Simulation summary

With HSE06 hybrid DFT, we obtain for orthorhombic Cs5KS6 (space group Amm2) (remark: doubtful: it includes the strain energy of another functional's geometry) a mixing enthalpy with respect to P-62m KS and P-62m CsS of 1.84 meV atom⁻¹.